Simulation summary

Within r2SCAN+rVV10, In2GeSe (space group I-42d) is found to have a lattice thermal conductivity along a at 300 K by the Boltzmann equation in r2SCAN of 6.50 W/(m K), a lattice thermal conductivity along b at 300 K by the Boltzmann equation in r2SCAN of 6.50 W/(m K), a lattice thermal conductivity along c at 300 K by the Boltzmann equation in r2SCAN of 6.15 W/(m K), a free path beyond which half of the heat is carried at 300 K by the Boltzmann equation in r2SCAN of 118.8 nm, a mean lattice thermal conductivity with one isotope of each element at 300 K by the Boltzmann equation in r2SCAN of 6.44 W/(m K) and a share of the heat-carrying phonons' scattering that is by four-phonon collisions at 300 K by the Boltzmann equation in r2SCAN of 18.9 %.
Within DFT (r2SCAN), rhombohedral Bi₆MoO₁₂ (space group R3̄) is found to have a lattice thermal conductivity along a at 300 K by the Boltzmann equation in r2SCAN of 1.08 W/(m K), a lattice thermal conductivity along b at 300 K by the Boltzmann equation in r2SCAN of 1.08 W/(m K), a lattice thermal conductivity along c at 300 K by the Boltzmann equation in r2SCAN of 1.55 W/(m K), a free path beyond which half of the heat is carried at 300 K by the Boltzmann equation in r2SCAN of 6.7 nm, a mean lattice thermal conductivity with one isotope of each element at 300 K by the Boltzmann equation in r2SCAN of 1.24 W/(m K) and a share of the heat-carrying phonons' scattering that is by four-phonon collisions at 300 K by the Boltzmann equation in r2SCAN of 20.9 %.
matlockite-type BaClF (space group P4/nmm) was studied in DFT (r2SCAN), where its lattice thermal conductivity along a at 300 K by the Boltzmann equation in r2SCAN equals 3.34 W/(m K), its lattice thermal conductivity along b at 300 K by the Boltzmann equation in r2SCAN equals 3.34 W/(m K), its lattice thermal conductivity along c at 300 K by the Boltzmann equation in r2SCAN equals 2.18 W/(m K), its free path beyond which half of the heat is carried at 300 K by the Boltzmann equation in r2SCAN equals 14.2 nm, its mean lattice thermal conductivity with one isotope of each element at 300 K by the Boltzmann equation in r2SCAN equals 2.97 W/(m K) and its share of the heat-carrying phonons' scattering that is by four-phonon collisions at 300 K by the Boltzmann equation in r2SCAN equals 8.2 %.
Within r2SCAN+rVV10, MnAs2Se4 (space group C2/m) (remark: without scattering by spins) is found to have a lattice thermal conductivity along a at 300 K by the Boltzmann equation in r2SCAN of 1.36 W/(m K), a lattice thermal conductivity along b at 300 K by the Boltzmann equation in r2SCAN of 2.83 W/(m K), a lattice thermal conductivity along c at 300 K by the Boltzmann equation in r2SCAN of 0.71 W/(m K), a mean lattice thermal conductivity with one isotope of each element at 300 K by the Boltzmann equation in r2SCAN of 1.59 W/(m K) and a lattice thermal conductivity in its best direction at 300 K by the Boltzmann equation in r2SCAN of 2.83 W/(m K).
orthorhombic ordered Mg₀.₇₅Hg₀.₂₅O (space group Pmn2₁) was studied in r2SCAN+rVV10, where its lattice thermal conductivity along a at 300 K by the Boltzmann equation in r2SCAN equals 10.68 W/(m K), its lattice thermal conductivity along b at 300 K by the Boltzmann equation in r2SCAN equals 8.18 W/(m K), its lattice thermal conductivity along c at 300 K by the Boltzmann equation in r2SCAN equals 13.35 W/(m K), its free path beyond which half of the heat is carried at 300 K by the Boltzmann equation in r2SCAN equals 37.8 nm, its mean lattice thermal conductivity with one isotope of each element at 300 K by the Boltzmann equation in r2SCAN equals 11.07 W/(m K) and its share of the heat-carrying phonons' scattering that is by four-phonon collisions at 300 K by the Boltzmann equation in r2SCAN equals 15.0 %.
tetragonal SrMgCl₄ (space group I4₁/a) was studied in DFT (r2SCAN), where its lattice thermal conductivity along a at 300 K by the Boltzmann equation in r2SCAN equals 1.25 W/(m K), its lattice thermal conductivity along b at 300 K by the Boltzmann equation in r2SCAN equals 1.25 W/(m K), its lattice thermal conductivity along c at 300 K by the Boltzmann equation in r2SCAN equals 1.13 W/(m K), its free path beyond which half of the heat is carried at 300 K by the Boltzmann equation in r2SCAN equals 10.4 nm, its mean lattice thermal conductivity with one isotope of each element at 300 K by the Boltzmann equation in r2SCAN equals 1.22 W/(m K) and its share of the heat-carrying phonons' scattering that is by four-phonon collisions at 300 K by the Boltzmann equation in r2SCAN equals 12.0 %.
tetragonal ThOTe (space group P4/nmm) was studied in r2SCAN+rVV10, where its lattice thermal conductivity along a at 300 K by the Boltzmann equation in r2SCAN equals 6.79 W/(m K), its lattice thermal conductivity along b at 300 K by the Boltzmann equation in r2SCAN equals 6.79 W/(m K), its lattice thermal conductivity along c at 300 K by the Boltzmann equation in r2SCAN equals 2.39 W/(m K), its free path beyond which half of the heat is carried at 300 K by the Boltzmann equation in r2SCAN equals 16.1 nm, its mean lattice thermal conductivity with one isotope of each element at 300 K by the Boltzmann equation in r2SCAN equals 5.54 W/(m K) and its share of the heat-carrying phonons' scattering that is by four-phonon collisions at 300 K by the Boltzmann equation in r2SCAN equals 7.0 %.
chalcopyrite LiAlTe₂ was studied in r2SCAN+rVV10, where its lattice thermal conductivity along a at 300 K by the Boltzmann equation in r2SCAN equals 5.61 W/(m K), its lattice thermal conductivity along b at 300 K by the Boltzmann equation in r2SCAN equals 5.61 W/(m K), its lattice thermal conductivity along c at 300 K by the Boltzmann equation in r2SCAN equals 7.56 W/(m K), its free path beyond which half of the heat is carried at 300 K by the Boltzmann equation in r2SCAN equals 78.9 nm, its mean lattice thermal conductivity with one isotope of each element at 300 K by the Boltzmann equation in r2SCAN equals 6.52 W/(m K) and its share of the heat-carrying phonons' scattering that is by four-phonon collisions in r2SCAN with dispersion forces at 300 K equals 15.4 %.
Within DFT (r2SCAN), orthorhombic LaSbO₄ (space group Pbcn) is found to have a lattice thermal conductivity along a at 300 K by the Boltzmann equation in r2SCAN of 2.98 W/(m K), a lattice thermal conductivity along b at 300 K by the Boltzmann equation in r2SCAN of 2.79 W/(m K), a lattice thermal conductivity along c at 300 K by the Boltzmann equation in r2SCAN of 2.34 W/(m K), a free path beyond which half of the heat is carried at 300 K by the Boltzmann equation in r2SCAN of 19.5 nm, a mean lattice thermal conductivity with one isotope of each element at 300 K by the Boltzmann equation in r2SCAN of 2.81 W/(m K) and a share of the heat-carrying phonons' scattering that is by four-phonon collisions at 300 K by the Boltzmann equation in r2SCAN of 7.0 %.
orthorhombic ZnSiN₂ (space group Pna2₁) was studied in r2SCAN+rVV10, where its lattice thermal conductivity along a at 300 K by the Boltzmann equation in r2SCAN equals 53.16 W/(m K), its lattice thermal conductivity along b at 300 K by the Boltzmann equation in r2SCAN equals 55.80 W/(m K), its lattice thermal conductivity along c at 300 K by the Boltzmann equation in r2SCAN equals 63.71 W/(m K), its free path beyond which half of the heat is carried at 300 K by the Boltzmann equation in r2SCAN equals 759.8 nm, its mean lattice thermal conductivity with one isotope of each element at 300 K by the Boltzmann equation in r2SCAN equals 59.65 W/(m K) and its share of the heat-carrying phonons' scattering that is by four-phonon collisions at 300 K by the Boltzmann equation in r2SCAN equals 3.6 %.
Sr5Si2N6 (space group C2/c) was studied in DFT (r2SCAN), where its lattice thermal conductivity along a at 300 K by the Boltzmann equation in r2SCAN equals 1.94 W/(m K), its lattice thermal conductivity along b at 300 K by the Boltzmann equation in r2SCAN equals 1.58 W/(m K), its lattice thermal conductivity along c at 300 K by the Boltzmann equation in r2SCAN equals 1.51 W/(m K), its free path beyond which half of the heat is carried at 300 K by the Boltzmann equation in r2SCAN equals 5.4 nm, its mean lattice thermal conductivity with one isotope of each element at 300 K by the Boltzmann equation in r2SCAN equals 1.68 W/(m K) and its share of the heat-carrying phonons' scattering that is by four-phonon collisions at 300 K by the Boltzmann equation in r2SCAN equals 15.4 %.
monoclinic SrLaZnRuO₆ (space group Pc) was studied in DFT (r2SCAN) (remark: without scattering by spins), where its lattice thermal conductivity along a at 300 K by the Boltzmann equation in r2SCAN equals 3.20 W/(m K), its lattice thermal conductivity along b at 300 K by the Boltzmann equation in r2SCAN equals 2.63 W/(m K), its lattice thermal conductivity along c at 300 K by the Boltzmann equation in r2SCAN equals 3.39 W/(m K), its mean lattice thermal conductivity with one isotope of each element at 300 K by the Boltzmann equation in r2SCAN equals 3.03 W/(m K) and its lattice thermal conductivity in its best direction at 300 K by the Boltzmann equation in r2SCAN equals 3.40 W/(m K).